DFT results

With r²SCAN, we obtain for Ni2AgCuAl6 (P3m1) (+3% shear strain between [0001] and [11-20]) a density of states N(E) averaged over approximately E<sub>F</sub> ± 0.2 eV of 0.192 states/eV per atom, an energy relative to the unstrained structure of 3.252 meV atom⁻¹ and a shear stress component of 2.416 GPa. Calculations on orthorhombic CrCo intermetallic (Pnma) (at a pressure of 20 GPa) with SOGGA11 yield a V/N of 10.6 A^3/atom. With GGA-PBEsol, we obtain for monoclinic AlNbO4 (C2/m) (+4.5% shear strain between [100] and [010]) (remark: doubtful) a hole effective mass (harmonic mean over directions) of 2.842 m0. Calculations on Mg2Cd3Te5 (I-4m2) with HSE yield a bulk modulus of 38 GPa. With SevenNet-l3i5 (machine-learned potential), we obtain for cubic SrMgYTaO<sub>6</sub> (F-43m) a V/N of 12.6 A^3/atom. With DD-r²SCANH, we obtain for monoclinic C<sub>8</sub>H<sub>6</sub>S<sub>2</sub> (P2<sub>1</sub>/c) (uniaxial strain ε = -0.75% along [001]) a calculated minimum direct band gap of 4.846 eV. With DFT-LDA, we obtain for hexagonal NaAlAsH (P6<sub>3</sub>mc) a V/N of 17.8 A^3/atom. With rVV10, we obtain for trigonal VPt<sub>2</sub>Se<sub>5</sub>Te (P3m1) a V/N of 22.7 A^3/atom.